formula; space group; functional; remark; formation energy from the elements [eV atom⁻¹]
W2TaS2Se2Te2; P3m1, trigonal; LDA; doubtful: it includes the strain energy of another functional's geometry; -0.6
C6H9N3O2; P21, monoclinic; rVV10; -; -0.4
SnHgSeTe; I-4m2, tetragonal; MACE-MPA-0 (machine-learned potential); -; -0.2
Mo2GaC; P-6m2, hexagonal; HSE06; doubtful: it includes the strain energy of another functional's geometry; -0.1
Mg4ScAg5; P4/mmm, tetragonal; PBEsol; -; -0.3
WPd8; I4/mmm; LDA; doubtful: it includes the strain energy of another functional's geometry; -0.1
LaMn2GeSi; I4mm, tetragonal; WC; doubtful: it includes the strain energy of another functional's geometry; -0.5
CdSrSc4O8; P-31m; PBEsol; -; -2.8
HfRhIn5; P4/mmm, tetragonal; MS1; doubtful: it includes the strain energy of another functional's geometry; -0.3
Ag2Sn5; C2/m, monoclinic; PBEsol; -; 0.0
LaAuCuGa2; P4/nmm, tetragonal; LAK; doubtful: it includes the strain energy of another functional's geometry; -0.6
LiAg2VS3Se; Cm, monoclinic; PBEsol; -; -0.6